First-principles data

YZnRhGe2 in No. 119 by r2SCAN+rVV10 → formation enthalpy -0.72 eV atom⁻¹
Hf2CN in P4/nmm, (100) surface, 4.8 Å film by HSE03+SOC (remark: doubtful: it includes the strain energy of another functional's geometry) → surface formation energy 3.67 J/m^2